* bilayer of α-In2Se3-type In2S3 (fourfold side up) on α-In2Se3-type In2S3 (fourfold side down) in AbBcA AcBbA stacking, under a vertical pressure of 2 GPa, sites lettered from the bottom, anions in capitals: optB86b-vdW (remark: not checked against measurements; a layer's own planes slip at some shifts, so it may keep its form only by symmetry) energy (enthalpy) relative to AbBcA BaCcB stacking 225.88 meV per unit cell, interlayer separation measured between the facing planes of atoms 3.376 Å